DFT results

Formula  Space group  Functional  Remark  ΔH_mix relative to NbVN2 (P3m1) and TaVN2 (P3m1) [meV/atom]
Ta2NbV3N6  P31m  vdW-DF-cx  doubtful: it includes the strain energy of another functional's geometry  -0.017